Simulation summary

Compound; Symmetry; System; Theory; Remark; Net magnetic moment [μB/atom]
TaMnRuGa; F-43m; (110) surface, 6.4 Å film; DFT-HSE06; -; 0.78
Ta₆Mo; -; (10-11)-oriented slab, about 8 Å thick ({653} on the underlying cubic axes), with V for the outermost Ta; DFT-HSE06; -; 0.24
Ba2CoB2O6; C2/m; (100) surface, 12.5 Å film; DFT-r2SCAN; not the ground state; 0.27
Ti₅Zn₄Al; No. 123; -; DFT-HSE06; doubtful; 0.48